Simulation summary

| formula | space group | system | method | remark | result |
|---|---|---|---|---|---|
| monoclinic GaInO₄Zn | #10 | chromium at the gallium position, Ga and Zn ordered in rows, charge 0, spin 3/2, about Cs symmetry, nucleus: Ga with 5 O at 1.86 to 2.20 Å, 3.36 Å from the atom with the most spin, mean of 2 alike | HSE | - | e²qQ/h for ⁶⁹Ga 13.8 MHz; η_EFG 0.33; site spin magnetisation (Voronoi-cell integration) 0.007 electrons; l = 0 projected spin population in the atom's PAW sphere 0.004 electrons; atomic p spin population ρp (PAW sphere) 0.003 electrons; atomic d spin population ρd (PAW sphere) 0.001 electrons |
| polar o-HfO₂ with 6.25% of the cations replaced by Al and 1.56% of the O sites left vacant as compensation | - | (111) epitaxial film, biaxial strain of -2%, alloy modelled by one Hf₃₀Al₂O₆₃ SQS, spatially uniform switching by oxygen transit through the metal planes, via Pbcm | r²SCAN | not checked against measurements; the polar phase is strongly distorted | energy barrier for polarization reversal 154.0 meV per formula unit; E_reversed − E_initial (dopants fixed in place) 13.9 meV per formula unit; Psp (half the switching charge along c) 77.6 μC cm⁻² |